crystal; symmetry; method; mean Bader basin volume (Nb) [Å³]; mean Bader basin volume (Mn) [Å³]; mean Bader basin volume (Ru) [Å³]
monoclinic Ru5MnNb4; No. 12; DFT-r2SCAN; 13.1; 12.7; 17.8